Simulation summary

r2SCAN ΔSCF run on 4H-SiC [P63mc, No. 186], chlorine–oxygen complex (Cl_{C}–O_{i}), 4H polytype, charge +1, on the C site with 4 Si at 1.89 Å, atom: Si with 3 C at 1.84 Å and 1 Cl at 2.10 Å, 2.1 Å from the defect (remark: such values missed their lab check; the frozen core may make Si's shifts 10 to 20% too large) finished: Si 2p BE shift referenced to the same crystallographic site in the pristine host = 1.32 eV, Si 2p BE shift referenced to the mean over Si sites in the pristine host = 1.30 eV, initial-state component of the silicon 2p XPS chemical shift, referenced to the same crystallographic site in the defect-free host = 1.32 eV, final-state term of the Si 2p CLS (referenced to the equivalent site in the defect-free bulk) = 0.00 eV